| Crystal | Space group | System | Functional | Remark | Result |
|---|---|---|---|---|---|
| tetragonal Ga2CoFe5 | P-4m2, tetragonal | double counting: fixed, bands: pbesol, kelvin: 600 | PBEsol+DMFT at 600 K with a fixed double counting | - | percentage of magnetic-ion-derived states at the poorer edge of the DMFT gap E_g, reported as 0 if E_g is zero or set by a wide band 0.00 %; DMFT lasting moment m averaged over the Fe sites 1.71 μ_B |
| trigonal Al3Mn4V2 | P-3m1, trigonal | - | r²SCAN+DMFT at 600 K with a fixed double counting | - | percentage of magnetic-ion-derived states at the poorer edge of the DMFT gap E_g, reported as 0 if E_g is zero or set by a wide band 0.00 % |
| orthorhombic manganese aluminum germanide | Fdd2, orthorhombic | double counting: fixed, bands: pbesol, kelvin: 600 | PBEsol+DMFT at 600 K with a fixed double counting | - | percentage of magnetic-ion-derived states at the poorer edge of the DMFT gap E_g, reported as 0 if E_g is zero or set by a wide band 0.00 %; DMFT lasting moment m averaged over the Mn sites 0.43 μ_B |
| orthorhombic Al9Co3Nd2 | Cmcm, orthorhombic | - | r²SCAN+DMFT at 600 K with a fixed double counting | 4f levels left out | percentage of magnetic-ion-derived states at the poorer edge of the DMFT gap E_g, reported as 0 if E_g is zero or set by a wide band 0.00 % |